Task: estimate the optB88-vdW//rev-vdW-DF2 result for the dissociation step *Mo(CH2CHCH2)(CO)2 → *Mo(CO)2 + *CH2CHCH2 on the (321) facet of Mo (remark: the same calculation in rev-vdW-DF2 missed its lab check; the barrier may be far too high, as the path may not begin at the reactant's lowest pose; DFT didn't follow the whole path).
Answer: activation barrier from the adsorbed reactant 0.94 eV

Task: estimate the DD-PBE0 on HSE06 geometries result for the Ta interstitial in m-hafnium oxide (charge +2, spin 1/2, about C1 symmetry).
Answer: net spin on all the Hf atoms 0.23 electrons, net spin on all the O atoms 0.28 electrons and net spin on all the Ta atoms 0.49 electrons

Task: estimate the RPBE//rev-vdW-DF2 result for the reaction CH2NCH2* + O* → CH2NCH* + OH* on Cu(111) (remark: not checked against measurements).
Answer: reaction energy (each species adsorbed separately) -0.04 eV

Task: estimate the r2SCAN+rVV10 result for polar orthorhombic (Pca21) Hf0.5Zr0.5O2 with Gd on 6.25% of the cation sites and compensating vacancies on 1.56% of the O sites (clamped to the polar phase's (001) plane at -2% biaxial strain, in its own lowest orientation, one quasi-random Hf15Zr15Gd2O63 cell).
Answer: effective coordination number of O 3.4 and mean bond length of O 2.138 Å

Q: What does HSE06 give for a hole-induced peroxide defect in amorphous InGaZnO4 (self-trapped holes, net charge +2) (on atoms within a few Å of an O site at the top of the valence band, originally bonded to Ga at 1.87 Å, Zn at 1.94 Å, Zn at 2.07 Å) (remark: a learned potential made the glass; not checked against measurements, and a related check on crystals missed; a single hole may be bound too weakly; one site in one model)?
A: The effective correlation energy U is -1.16 eV.

Q: What does ωB97X-D3(BJ) give for the gas-phase silylation SiHCl3 + SiH4 → SiH3SiHCl2 + HCl?
A: The Si-Si distance (new bond in the first product) is 2.32 Å, the Si-Si Mayer bond order (new bond in the first product) is 0.93, the Hirshfeld charge on the Si at the reaction site in the first product is 0.26 e, the H-Cl distance (new bond in the second product) is 1.28 Å and the H-Cl Mayer bond order (new bond in the second product) is 0.99.

Q: What does r2SCAN+rVV10//rev-vdW-DF2 give for Al–ligand bond cleavage on Al-terminated Al3Ti(110) (Al(CH3CH(CH3)O)I* → AlI* + CH3CH(CH3)O*) (remark: this method puts whole depositions too far uphill)?
A: The reaction energy (each species adsorbed separately) is 0.55 eV.

Task: estimate the ωB97M-V/SMD//B3LYP-D4 result for the aqueous cleavage of the Hf-N bond of Hf(OH)3-NHHf(OH)3 (a cluster model of the oxidised surface of a nitride of Hf) by HF (3 further explicit waters, etchant at 1 mol/L, a path on which the metal first binds the new group) (remark: this method missed its lab check; rough, as its top isn't a saddle; the metal has fewer neighbors than in many solids, so may react far more easily than its film; the metal may hold too few waters; ωB97M-V's barriers on metals are below measured ones; forms with a further bridge, which can be much lower, were left out).
Answer: gas-phase electronic part of the Gibbs energy barrier at 25 °C 79.1 kJ/mol, continuum solvation part of the Gibbs energy barrier at 25 °C -9.3 kJ/mol, zero-point part of the Gibbs energy barrier at 25 °C -15.6 kJ/mol, thermal enthalpy part of the Gibbs energy barrier at 25 °C 4.7 kJ/mol and entropic (-TΔS) part of the Gibbs energy barrier at 25 °C -12.2 kJ/mol

Task: estimate the r2SCAN+rVV10//rev-vdW-DF2 result for the Ni(CH2CHCH) adsorbate on the Ni/Si-terminated NiSi(111) facet (remark: the same calculation in rev-vdW-DF2 missed its lab check).
Answer: formation energy (against Ni(s), CH4(g) and H2(g)) 1.87 eV

Task: estimate the r2SCAN+rVV10//rev-vdW-DF2 result for the reaction CO* → C* + O* on Si-terminated CoSi2(111) precovered with 3.6 CO per nm² (1.12 nm² cell) (remark: not checked against measurements).
Answer: reaction energy (each species adsorbed separately) 1.66 eV

Task: estimate the RPBE result for off-center N on Si's site in Pt2Si (I4/mmm) (remark: not checked against measurements).
Answer: formation energy relative to that of N's most stable site (extreme Pt-rich limit, where a native defect costs no energy) 0.37 eV, formation energy relative to that of N's most stable site (extreme Si-rich limit, where a native defect costs no energy) 4.53 eV and formation energy relative to that of N's most stable site (chemical potentials midway between their two extremes) 2.45 eV

Q: What does ωB97X-D3(BJ) give for gaseous iPr (name: isopropyl radical)?
A: The Hirshfeld charge on each CH3 group is 0.01 e, the Hirshfeld charge on the CH group is -0.03 e, the Hirshfeld spin population on each CH3 group is 0.13 and the Hirshfeld spin population on the CH group is 0.73.

Q: What does B2GP-PLYP-D3(BJ)//ωB97X-D3(BJ) give for the gas-phase dissociative ionization e⁻ + ZnH(NEt2) → Zn(NEt2) + H⁺ + 2 e⁻ (remark: not checked against measurements)?
A: The thermochemical threshold energy at 0 K is 17.01 eV.

Task: estimate the HSE06 result for wurtzite Al0.67Sc0.33N doped with 8.33% In on the cation sites (stress-free, one quasi-random Al28Sc16In4N48 cell).
Answer: longitudinal sound speed along c at open circuit 8.28 km/s

Q: What does r2SCAN+rVV10 give for the reaction Si-O + NH3 → Si-NH2 + H-O of one molecule with one Si-O bond in organosilicate glass (SiCOH) with two methyl groups to three Si (modelled as Si27C18O45H54) (at one 1.61 Å bond picked as typical, with the attacked Si bonded to 4 O, and the leaving O to 2 Si at an angle of 145° to the bond, at the transition state) (remark: the glass is a bond-switching model)?
A: The imaginary wavenumber with the rest of the glass held still is 413 cm-1, the distance from the attacked Si to the leaving O is 2.29 Å, the distance from the attacked Si to the molecule's N is 1.83 Å, the distance from the molecule's N to the transferred H is 1.15 Å and the distance from the leaving O to the transferred H is 1.33 Å.

Q: What does RPBE//rev-vdW-DF2 give for the reaction BH2OC(CH3)(CHC(CH3)(O))* → acac* + BH2* on Ni(111) (acac: acetylacetonate) (remark: the reactant is unbound in this method, so this means little)?
A: The activation barrier from the adsorbed reactant is 0.77 eV.

Q: What does RPBE give for the Si adatom on Si/Zr-terminated CuAl2-type Zr2Si(101) (ideal cut, lowest-energy termination) (remark: not checked against measurements; this ideal face wouldn't be stable in equilibrium)?
A: The effective formation energy (against the bulk, stoichiometric crystal at 300 °C) is -0.89 eV.

Q: What does HSE06 on r2SCAN geometries give for an In atom (neighbours O at 2.05, 2.12, 2.15 and 2.24 Å; nearest metal Ga at 3.06 Å; 1.89 Å from the defect) with the most spin in its sphere at an O vacancy (charge +1; the missing O was bonded to 4 In; nearest metals In at 1.9 Å, In at 2.1 Å, In at 2.3 Å, In at 2.5 Å and Ga at 3.4 Å) in amorphous InGaO_x (In/Ga = 2/1) (remark: a learned potential made the glass; it may ionize in a larger cell; this form is never the stable one in HSE06)?
A: The net s spin on the atom (in its PAW sphere) is 0.054 electrons, the net p spin on the atom (in its PAW sphere) is 0.026 electrons and the net d spin on the atom (in its PAW sphere) is 0.007 electrons.

Q: What does ωB97X-D3(BJ) give for gaseous CH2CHO (name: vinoxy radical)?
A: The Hirshfeld charge on the CH2 group is 0.11 e, the Hirshfeld charge on the CH group is 0.13 e, the Hirshfeld charge on the O atom is -0.23 e, the Hirshfeld spin population on the CH2 group is 0.69, the Hirshfeld spin population on the CH group is 0.02 and the Hirshfeld spin population on the O atom is 0.30.

Task: estimate the ωB97M-V without VV10//ωB97X-D3(BJ) result for gaseous SiEt(NMe2)2 (name: bis(dimethylamido)(ethyl)silicon).
Answer: dipole moment 0.91 D

Task: estimate the TASK on r2SCAN geometries result for Ga-site-doped GaN (P63mc, [Sn]/([Sn]+[Ga]) = 2.78%, N_Sn = 1.2×10²¹ cm⁻³) (periodic array of neutral dopants, at the undoped r2SCAN lattice, no spin-orbit coupling) (remark: not checked against measurements).
Answer: Fermi level above the conduction band edge (undoped host with as many electrons in rigid bands) 1.325 eV and density of states at the Fermi level (undoped host with as many electrons in rigid bands) 2e+21 per eV per cm³

Task: estimate the rev-vdW-DF2//r2SCAN+rVV10 result for the reaction OH(surface) + 1/2 Br2(g) → Br(surface) + 1/2 O2(g) + 1/2 H2(g) on hydroxylated anatase TiO2 (001) surface, terminal OH density 4.7 nm⁻², following replacement of 1.6 OH nm⁻² by Br (1.28 nm² cell) (remark: not checked against measurements; a rebuilt layer, which a real surface needn't reach).
Answer: mean reaction energy (from zero up to this coverage) 1.89 eV

Q: What does scalar-relativistic r2SCAN give for a single gas-phase pair of neutral Al and P atoms (lowest electronic state found, the interaction energy over the bare nuclei's repulsion) (remark: not checked against measurements)?
A: The screening function (0.125 Å apart) is 0.444, the screening function (0.15 Å apart) is 0.392, the screening function (0.2 Å apart) is 0.306, the screening function (0.25 Å apart) is 0.241, the screening function (0.3 Å apart) is 0.193 and the screening function (0.35 Å apart) is 0.159.

Q: What does LDA + Landauer transport give for the B20 CoSi(001) / 4 atomic planes of rock-salt TiN(001) / B20 CoSi(001) junction (listed from the bottom up, matched at 1:2:1 surface cells, strained by up to 2.4%, each crystal's close-packed rows turned from the last one's by 23° then 23°) (remark: the same calculation in r2SCAN missed its lab check on sharp joins of pure metals; an idealized interface; sensitive to the cell, as the crystal has few channels; its magnetic state is unsure)?
A: The specific resistance of one spin channel alone (spin up) is 456 fΩ m² and the specific resistance of one spin channel alone (spin down) is 454 fΩ m².

Q: What does r2SCAN+rVV10//rev-vdW-DF2 give for H atom transfer from adsorbed CH3CH2CH3 to the Si-terminated NbSi2(10-12) surface, leaving CH3CH2CH2* (remark: the same calculation in rev-vdW-DF2 missed its lab check)?
A: The activation barrier from the adsorbed reactant is 1.26 eV and the energy of the transition state relative to the gas-phase reactant is 0.96 eV.

Task: estimate the RPBE result for threefold-coordinated Si atom bonded to two Si and one O, close to the HfO2/Si(001) interface (0.4 Å into the Si from interface 1, the upper (001) face of Si against HfO2, total charge 0, reaction: Si• + HF → Si-F + H) (remark: one path at one site in one model; the released atom ends up bonded, not free; an end point may not be fully relaxed; more than one step, with one saddle converged; not checked against measurements).
Answer: energy of the transition state relative to the neutral dangling bond alone and HF in the gas 0.73 eV

Q: What does B3LYP-D4/C-PCM give for the transition state in the aqueous cleavage of the Ga-N bond of Ga(OH)2(H2O)-NHGa(OH)2(H2O) (a cluster model of GaN) by water (3 further explicit waters, in pure water, hydrolysis; at this point: Ga-N breaks)?
A: The Ga-N distance (bond to the leaving group) is 2.903 Å and the magnitude of the imaginary frequency is 106 cm-1.

Task: estimate the optB88-vdW//r2SCAN+rVV10 result for the reaction Mo(MeCp)(CO)2(NO) → O* + C8H7MoNO2* (Mo(MeCp)(CO)2(NO) = dicarbonyl(methylcyclopentadienyl)(nitrosyl)molybdenum) at a full inhibitor layer of (dimethylamino)trimethylsilane (bound by SiMe3(NMe2) → SiC5H14N* + ½ H2; 2.0 per nm²) on clean W(110) (1.48 nm² cell) (remark: not checked against measurements; the inhibitors move aside, over an unknown barrier; the top may be a constrained point on the way into the layer).
Answer: transition-state energy (relative to the separated reactants) -0.07 eV

Q: What does HSE06 give for substitutional As on the N site in sinoite (disilicon dinitride oxide) (remark: a further charge may be stable)?
A: The highest stable charge is 2 e.

Q: What does transition-state theory on HSE06-D3(BJ)//r2SCAN+rVV10 give for bis(cyclopentadienyl)cobalt adsorbed on a full inhibitor layer of acetic acid (bound by AcOH + OH* → C2H3O2* + H2O; 0.7 per nm²) on methylated amorphous SiO2 as a model for SiOCH, with 2.8 Si–CH3 nm⁻² and 1.4 OH nm⁻² (1.45 nm² cell, gas at 10 Pa) (remark: not checked against measurements; one patch of a glass that a learned potential made; the slab may have a lower form; with estimated vibrations)?
A: The log10 of the equilibrium fractional coverage by the intact molecule, ignoring reactions (250 °C) is -7.0.

Task: estimate the scalar-relativistic r2SCAN result for an isolated pair of neutral S and Pt atoms (lowest electronic state found, spin-unrestricted).
Answer: net number of unpaired spins (0.7 Å apart) 0.00, net number of unpaired spins (0.8 Å apart) 0.00, net number of unpaired spins (0.9 Å apart) 2, net number of unpaired spins (1 Å apart) 2, net number of unpaired spins (1.1 Å apart) 2 and net number of unpaired spins (1.2 Å apart) 2

Q: What does HSE06 on r2SCAN geometries give for an In atom (with a share of the trapped electrons; neighbours O at 2.09, 2.15, 2.32 and 2.36 Å; nearest metal Ga at 2.67 Å; 1.62 Å from the defect) at an O vacancy (charge 0; the missing O was bonded to 1 In, 2 Ga and 1 Zn; nearest metals Ga at 1.6 Å, In at 1.6 Å, Zn at 1.9 Å, Ga at 3.2 Å and Ga at 3.2 Å) in amorphous In-Ga-Zn oxide (In:Ga:Zn = 1:2:1) (remark: such values missed their lab check, which had only other elements; a learned potential made the glass; includes a lasting rearrangement of the glass; the sign means little, as η is near 1)?
A: The quadrupole coupling C_Q of ¹¹⁵In is 256 MHz and the field-gradient asymmetry η is 0.91.